First-principles data

[r²SCAN] MgBe2N2 [P-3m1, No. 164]: electron density of states mass = 2.2 m_e, effective density of conduction states at 300 K = 8.1e+19 per cm³, distance to the next conduction band = 2.07 eV, hole mass = 1.3 m_e, hole density of states mass = 2.3 m_e, effective density of valence states at 300 K = 8.8e+19 per cm³
[r2SCAN+rVV10] FrCeZnSe3 [Cmcm, No. 63]: electron density of states mass = 9.3 m_e, effective density of conduction states at 300 K = 7.1e+20 per cm³, distance to the next conduction band of its spin = 0.00 eV, hole density of states mass = 29 m_e, effective density of valence states at 300 K = 3.8e+21 per cm³, distance to the next valence band of its spin = 0.00 eV
[r²SCAN] K3Na2PuO6 [C2/m, No. 12]: electron density of states mass = 8.0 m_e, effective density of conduction states at 300 K = 5.7e+20 per cm³, distance to the next conduction band of its spin = 0.00 eV, distance to the conduction bottom of the other spin = 0.18 eV, hole mass = 6.4 m_e, hole density of states mass = 6.3 m_e
[r2SCAN+rVV10] fluorite-type SrCl2: electron density of states mass = 1.1 m_e, effective density of conduction states at 300 K = 3e+19 per cm³, distance to the next conduction band = 0.72 eV, hole mass = 1.1 m_e, hole density of states mass = 3.9 m_e, effective density of valence states at 300 K = 2e+20 per cm³
[r²SCAN] Cs3Be2PaO6 [P-3m1]: electron density of states mass = 1.3 m_e, effective density of conduction states at 300 K = 3.8e+19 per cm³, distance to the next conduction band = 0.37 eV, hole mass = 3.9 m_e, hole density of states mass = 5.5 m_e, effective density of valence states at 300 K = 3.2e+20 per cm³
[r2SCAN+rVV10] C17H12N2O [P-1, No. 2]: electron density of states mass = 5.7 m_e, effective density of conduction states at 300 K = 3.4e+20 per cm³, distance to the next conduction band = 0.41 eV, hole mass = 15 m_e, hole density of states mass = 8.2 m_e, effective density of valence states at 300 K = 5.9e+20 per cm³
[r2SCAN+rVV10] Ba3SbP [P21/c, No. 14]: electron density of states mass = 1.8 m_e, effective density of conduction states at 300 K = 6e+19 per cm³, distance to the next conduction band = 0.00 eV, hole mass = 1.9 m_e, hole density of states mass = 6.0 m_e, effective density of valence states at 300 K = 3.7e+20 per cm³
[r²SCAN] KLiCrO4 [Pna21, No. 33]: electron density of states mass = 13 m_e, effective density of conduction states at 300 K = 1.2e+21 per cm³, distance to the next conduction band = 0.00 eV, hole mass = 14 m_e, hole density of states mass = 17 m_e, effective density of valence states at 300 K = 1.8e+21 per cm³
[r2SCAN+rVV10] ordered RbI0.8Br0.2 [Immm, No. 71]: electron density of states mass = 0.35 m_e, effective density of conduction states at 300 K = 5.2e+18 per cm³, distance to the next conduction band = 0.88 eV, hole mass = 3.0 m_e, hole density of states mass = 3.6 m_e, effective density of valence states at 300 K = 1.7e+20 per cm³
[r²SCAN] PbAl2(SeO3)4 [P1, No. 1]: electron density of states mass = 2.8 m_e, effective density of conduction states at 300 K = 1.2e+20 per cm³, distance to the next conduction band = 0.34 eV, hole mass = 3.4 m_e, hole density of states mass = 3.7 m_e, effective density of valence states at 300 K = 1.8e+20 per cm³
[r2SCAN+rVV10] RbBiMnTe3 [P21/m, No. 11]: electron density of states mass = 0.97 m_e, effective density of conduction states at 300 K = 2.4e+19 per cm³, distance to the next conduction band of its spin = 0.17 eV, hole mass = 1.2 m_e, hole density of states mass = 2.6 m_e, effective density of valence states at 300 K = 1e+20 per cm³
[r²SCAN] Cs2KEuF6 [P-1, No. 2]: electron density of states mass = 20 m_e, effective density of conduction states at 300 K = 2.2e+21 per cm³, distance to the next conduction band of its spin = 4.40 eV, distance to the conduction bottom of the other spin = 3.73 eV, hole density of states mass = 35 m_e, effective density of valence states at 300 K = 5.1e+21 per cm³